Calculated properties

Task: estimate the r2SCAN meta-GGA result for β-Ga2O3 (C2/m) with As on 4.17% of the Ga sites (1.6×10²¹ cm⁻³) (periodic array of neutral dopants, site beside 6 O, at the undoped r2SCAN lattice, site symmetry m) (remark: not checked against measurements; another form is close in energy, and other methods may prefer it).
Answer: average distance from As to its nearest neighbors 2.120 Å, smallest first-neighbour distance around arsenic 1.937 Å, longest bond length around As 2.323 Å, distance of As from the ideal lattice position 0.10 Å, average nearest-neighbor distance of the replaced atom in the undoped crystal 1.998 Å and mean linear eigenstrain of the cell 0.464 %

Task: estimate the r2SCAN meta-GGA result for InGaZnO4 (R3m) with As on 11.1% of the Ga sites (1.4×10²¹ cm⁻³) (crystal with Ga and Zn in separate layers, periodic array of neutral dopants, at the undoped r2SCAN lattice, site symmetry m) (remark: not checked against measurements; the cell's shape limits the site symmetry; another form is close in energy, and other methods may prefer it).
Answer: average distance from As to its nearest neighbors 2.033 Å, smallest first-neighbour distance around arsenic 2.007 Å, longest bond length around As 2.060 Å, distance of As from the ideal lattice position 0.03 Å and average nearest-neighbor distance of the replaced atom in the undoped crystal 1.932 Å